Computed values

Crystal; Symmetry; Case; Method; net spin moment [μB per atom]
YMn2Si2; I4/mmm; (100) surface, 7.7 Å film; TM; 0.8
chromium manganese selenide CrMnSe4; P2/m, no. 10; 2D slab, 2-layer; DFT-LDA; 0.8